Simulation summary

At the HSE level, the V_O-Y_Zr associate in monoclinic zirconia (charge 0, spin 1/2, on the O site with 3 Zr at a mean 2.09 Å, about C1 symmetry, nucleus: Y with 6 O at 2.16 to 2.29 Å, part of the defect, 4.08 Å from the atom with the most spin) (remark: hardly checked against measurements for such a metal; the isotropic part lacks core polarization) shows a smallest-magnitude principal value of the ⁸⁹Y hyperfine tensor of -33.2 MHz, an yttrium-89 principal hyperfine coupling of intermediate magnitude of -34.2 MHz and a ⁸⁹Y HFC principal value (largest in magnitude) of -45.5 MHz.
According to HSE, the Y_Hf-Y_Hf associate in polar orthorhombic hafnium oxide [Pca2_1, #29] (charge -1, spin 1/2, about C1 symmetry, nucleus: Y with 8 O at 2.15 to 3.02 Å, part of the defect, 2.38 Å from the atom with the most spin) (remark: this charge is never the stable one; the electron may be partly the host's own; the isotropic part lacks core polarization) has a smallest-magnitude principal value of the ⁸⁹Y hyperfine tensor of 0.22 MHz, an yttrium-89 principal hyperfine coupling of intermediate magnitude of 1.80 MHz and a ⁸⁹Y HFC principal value (largest in magnitude) of 1.91 MHz.
According to HSE, the V_Y-N_O associate in cubic yttrium oxide [Ia-3, #206] (charge 0, spin 1, on the Y site with 6 O at a mean 2.28 Å, about C1 symmetry, nucleus: Y with 5 O at 2.16 to 2.29 Å and 1 N at 2.70 Å, 2.7 Å from the atom with the most spin) (remark: the isotropic part lacks core polarization) has a smallest-magnitude principal value of the ⁸⁹Y hyperfine tensor of -4.43 MHz, an yttrium-89 principal hyperfine coupling of intermediate magnitude of -4.44 MHz and a ⁸⁹Y HFC principal value (largest in magnitude) of -7.91 MHz.
At the HSE level, the Y_Zr-F_O associate in zircon-type ZrSiO4 (charge +1, spin 1/2, about C1 symmetry, nucleus: Y with 7 O at 2.15 to 2.62 Å and 1 F at 2.34 Å, part of the defect, 2.62 Å from the atom with the most spin) (remark: the isotropic part lacks core polarization) shows a smallest-magnitude principal value of the ⁸⁹Y hyperfine tensor of 1.75 MHz, an yttrium-89 principal hyperfine coupling of intermediate magnitude of 4.85 MHz and a ⁸⁹Y HFC principal value (largest in magnitude) of 5.19 MHz.
According to HSE, the Y_Hf-B_Si associate in zircon-type hafnium silicate (charge -1, spin 1/2, about Cs symmetry, nucleus: Y with 8 O at 2.22 to 2.44 Å, part of the defect, 2.44 Å from the atom with the most spin) (remark: the isotropic part lacks core polarization) has a smallest-magnitude principal value of the ⁸⁹Y hyperfine tensor of -8.07 MHz, an yttrium-89 principal hyperfine coupling of intermediate magnitude of -8.08 MHz and a ⁸⁹Y HFC principal value (largest in magnitude) of -16.5 MHz.
According to HSE, the Y_Zr-Ti_Hf associate in ordered Hf0.5Zr0.5O2 [Pc, #7] (polar orthorhombic phase, Hf and Zr in alternate (001) planes, charge 0, spin 1/2, about C1 symmetry, nucleus: Y with 8 O at 2.16 to 3.02 Å, part of the defect, 2.38 Å from the atom with the most spin) (remark: hardly checked against measurements for such a metal; a lower, rearranged state exists; the isotropic part lacks core polarization) has a smallest-magnitude principal value of the ⁸⁹Y hyperfine tensor of -0.27 MHz, an yttrium-89 principal hyperfine coupling of intermediate magnitude of 1.09 MHz and a ⁸⁹Y HFC principal value (largest in magnitude) of 1.16 MHz.